{"formula": "Rb2Li2SeS", "sg": "P21/m", "case": "neutral S vacancy, 24-atom cell, from the pure elements", "xc": "DFT (PBEsol)", "E_f [eV]": 4.5}
{"formula": "PtTiSe₄", "sg": "P-3m1", "case": "neutral missing Se atom (site 2 of 4), 36-atom cell, from the pure elements", "xc": "PET-OMAD-S (machine-learned potential)", "remark": "doubtful: it includes the strain energy of another functional's geometry", "E_f [eV]": 1.8}
{"formula": "K₆Cl₅Br(110) slab", "sg": "P2/m", "case": "11.8 Å film", "xc": "HSE06 hybrid DFT", "electron affinity χ [eV]": 1.7}
{"formula": "Al₂GaSb₃", "sg": "Imm2", "xc": "mBJ", "computed maximum gap around the Fermi energy [eV]": 1.373, "computed E_gap (HOMO-LUMO) [eV]": 1.373}